DFT results

orthorhombic Al₆Ru₅Ge in #71 | r²SCAN | dNN(Ru–Al): 2.50 Å | dNN(Al–Ge): 2.73 Å
rhombohedral Ti₃AgSe₆ in #148 | r²SCAN | dNN(Ti–Se): 2.56 Å | dNN(Ag–Se): 2.78 Å
rhombohedral IrCo₇MnZr₃ in #160 | r²SCAN | nearest-neighbour Co–Co distance: 2.41 Å | dNN(Co–Ir): 2.51 Å | dNN(Zr–Co): 2.79 Å | dNN(Zr–Ir): 2.84 Å | dNN(Mn–Ir): 2.85 Å
tetragonal Pt₂RhMg₂Sc₅ in #127 | r²SCAN | dNN(Sc–Pt): 2.67 Å | dNN(Sc–Rh): 2.80 Å | dNN(Mg–Pt): 2.98 Å
orthorhombic In₂Ag₁₀Ca in #69 | r²SCAN | nearest-neighbour Ag–Ag distance: 2.76 Å | nearest-neighbour In–In distance: 2.80 Å | dNN(Ca–Ag): 3.38 Å
orthorhombic AgGe₂SbTe₄ in #42 | r²SCAN+rVV10 | dNN(Ge–Te): 2.81 Å | dNN(Sb–Te): 2.85 Å | dNN(Ag–Te): 2.86 Å
monoclinic SrIBr in #12 | r²SCAN+rVV10 | dNN(Sr–Br): 3.05 Å | dNN(Sr–I): 3.28 Å
monoclinic C₅H₈N₂O₄S in #14 | r²SCAN+rVV10 | dNN(H–N): 1.02 Å | dNN(H–O): 1.02 Å | dNN(C–H): 1.08 Å | dNN(C–N): 1.33 Å | dNN(O–S): 1.45 Å
monoclinic Bi₃Sb₂ in #8 | r²SCAN+rVV10 | dNN(Bi–Sb): 2.99 Å | nearest-neighbour Bi–Bi distance: 3.06 Å
monoclinic Np₂UK₂S₆ in #12 | r²SCAN+rVV10 | dNN(U–S): 2.70 Å | dNN(Np–S): 2.79 Å | dNN(K–S): 3.21 Å
RbNaTcBr6 in P-31c | r²SCAN+rVV10 | dNN(Tc–Br): 2.52 Å | dNN(Na–Br): 2.91 Å | dNN(Rb–Br): 3.35 Å
monoclinic AuCd₂Li₃O₆ in #12 | r²SCAN | dNN(Li–O): 2.00 Å | dNN(Au–O): 2.01 Å | dNN(Cd–O): 2.32 Å
monoclinic Be₂Na₂F₇ in #12 | r²SCAN | dNN(Be–F): 1.50 Å | dNN(Na–F): 2.22 Å
orthorhombic PdRh₄Nb₃ in #51 | r²SCAN | dNN(Nb–Rh): 2.71 Å | dNN(Rh–Pd): 2.73 Å
cubic IrRuFeTi in #216 | r²SCAN | dNN(Fe–Ru): 2.63 Å | dNN(Ti–Ir): 2.63 Å | dNN(Ti–Ru): 2.63 Å
CaAgIrF6 in P-31c | r²SCAN | dNN(Ir–F): 2.02 Å | dNN(Ca–F): 2.27 Å | dNN(Ag–F): 2.44 Å
tetragonal Ir₆NiMn in #123 | r²SCAN | nearest-neighbour Ir–Ir distance: 2.67 Å | dNN(Ni–Ir): 2.67 Å | dNN(Mn–Ir): 2.69 Å
monoclinic TlBSe₂S in #9 | r²SCAN+rVV10 | dNN(B–S): 1.89 Å | dNN(B–Se): 2.08 Å | dNN(Tl–S): 3.22 Å
HfCoRuGa in F-43m | r²SCAN | dNN(Co–Ga): 2.65 Å | dNN(Hf–Co): 2.65 Å | dNN(Hf–Ru): 2.65 Å
Pd2InGa in P4/mmm | r²SCAN | dNN(Pd–Ga): 2.63 Å | dNN(Pd–In): 2.88 Å
monoclinic PuMn₂Na₃Se₆ in #12 | r²SCAN | dNN(Mn–Se): 2.62 Å | dNN(Pu–Se): 2.80 Å | dNN(Na–Se): 2.89 Å
trigonal NiAgYF₆ in #163 | r²SCAN+U | dNN(Ni–F): 2.01 Å | dNN(Y–F): 2.19 Å | dNN(Ag–F): 2.47 Å
monoclinic Zn₁₁PdBa in #12 | r²SCAN | dNN(Pd–Zn): 2.53 Å | nearest-neighbour Zn–Zn distance: 2.53 Å | dNN(Ba–Zn): 3.32 Å
trigonal Zr₂InBa₃O₉ in #164 | r²SCAN | dNN(Zr–O): 2.07 Å | dNN(In–O): 2.15 Å | dNN(Ba–O): 2.97 Å